DFT results

r²SCAN run on Pd₈Sn₂Bi (C2/m) finished: Drude plasma energy ħΩ_p = 4.95 eV, √⟨v_F²⟩ = 6.24 ×10⁵ m/s, product of resistivity and mean free path = 13.3 ×10⁻¹⁶ Ω m², ωp,min = 4.49 eV, ħω_p (max) = 5.25 eV, ρλ product along the best axis = 12.3 ×10⁻¹⁶ Ω m²